formula & symmetry & system & theory & V/N [Å^3/atom] \\
\hline
MgGa$_2$O$_4$ & Cmcm & - & MACE-MPA-0 (machine-learned potential) & 9.7 \\
ZnSiGeO$_5$ & C2/c & - & DFT (PBEsol) & 10.5 \\
CoPS & Pmn21 & -2% uniaxial strain along [100] & HSE06 hybrid DFT & 13.2 \\
YLaSi$_2$ & Amm2 & - & HSE12 & 23.7 \\